Simulation summary

tetragonal KAlSiS4 in I-4, tetragonal by HSEsol → magnetization M 0.00 μB per atom
tetragonal NbCo3Pt4 in P4/mmm, tetragonal by r2SCAN → magnetization M 0.74 μB per atom
tetragonal Sr2NiH2O2 in I4/mmm, tetragonal by r2SCAN → magnetization M 0.00 μB per atom
NaAg2PS4 in I222 by r²SCAN+rVV10 → magnetization M 0.00 μB per atom
erbium ferrite orthoferrite by r²SCAN+U (remark: 4f moments left out) → magnetization M 0.00 μB per atom
monoclinic Cu3Si2Te2O13 in P2/m, monoclinic by r²SCAN+D4 (remark: the magnetic order is undecided) → magnetization M 0.00 μB per atom
Ce2Ir6B3 in P-6m2 by PBE → magnetization M 0.12 μB per atom
CrMoO3 in R-3 by r²SCAN+U → magnetization M 0.00 μB per atom
hexagonal KBaYCl6 in P-6, hexagonal by r²SCANh → magnetization M 0.00 μB per atom
triclinic TlICl4 in P-1, triclinic by r2SCAN → magnetization M 0.00 μB per atom
chalcopyrite CGSe in I-42d, tetragonal by PBE → magnetization M 0.00 μB per atom
rhombohedral LuMnNi3Rh in R3m, rhombohedral by r2SCAN → magnetization M 1.03 μB per atom
orthorhombic LiTi2O3 in Immm, orthorhombic by r2SCAN → magnetization M 0.00 μB per atom
tetragonal TbBi2O4Br in P4/mmm, tetragonal by r²SCAN+rVV10 (remark: 4f moments left out) → magnetization M 0.00 μB per atom
orthorhombic Ta2ON2 in Pnma, orthorhombic by r2SCAN → magnetization M 0.00 μB per atom
cubic Cs2LiAgH4 in F-43m, cubic by HSE06 → magnetization M 0.00 μB per atom
MgSO4·H2O in C2/c by HSE06+D3 → magnetization M 0.00 μB per atom
spinel cadmium aluminum oxide by r2SCAN → magnetization M 0.00 μB per atom
tetragonal Na2Li3B5O10 in I-4, tetragonal by r2SCAN → magnetization M 0.00 μB per atom
tetragonal AgIn5Se8 in P-42m, tetragonal by r2SCAN → magnetization M 0.00 μB per atom
rhombohedral Cr4Fe5Ge2 in R-3m, rhombohedral by PBEsol → magnetization M 0.32 μB per atom
orthorhombic La4O4TeSe2 in Amm2, orthorhombic by r2SCAN → magnetization M 0.00 μB per atom
LaIrBe in P4/nmm by PBE → magnetization M 0.00 μB per atom
NbS3-I in P-1 by HSEsol → magnetization M 0.00 μB per atom
CsCrZrF7 in Amm2 by r²SCAN+U → magnetization M 0.00 μB per atom
Sm3Cu3Sb4 in I-43d by PBE (remark: 4f moments left out) → magnetization M 0.00 μB per atom
LaGeBi in Cmcm by r2SCAN → magnetization M 0.00 μB per atom
orthorhombic Cs2PtN2 in Immm, orthorhombic by r²SCAN+rVV10 → magnetization M 0.00 μB per atom
orthorhombic NaSrRu4Ge4 in F222, orthorhombic by r2SCAN → magnetization M 0.00 μB per atom
monoclinic KLi3Zr2Br12 in C2, monoclinic by r2SCAN → magnetization M 0.00 μB per atom
monoclinic Ra3N2(CN2)2 in C2/m, monoclinic by r2SCAN → magnetization M 0.00 μB per atom
cubic Ba3Mg3Bi4 in I-43d, cubic by r²SCAN+rVV10 → magnetization M 0.00 μB per atom